1. low-density a-InGaZnO4 (ρ = 4.75 g/cm³), H atom (neighbours Zn at 1.65 Å (which has 3 O), Zn at 1.68 Å (4 O); nearest O at 2.56 and 2.68 Å) at an O vacancy holding one H (charge +1; as H on metal; the missing O was bonded to 1 In, 1 Ga and 2 Zn; nearest metals Zn at 1.7 Å, Zn at 1.9 Å, Ga at 2.2 Å, In at 2.5 Å and Zn at 3.1 Å): HSE06 on r2SCAN geometries (remark: such values missed their lab check, which had only other elements; a learned potential made the glass) C_Q (e²qQ/h) of ²H 0.077 MHz, quadrupole asymmetry parameter η 0.30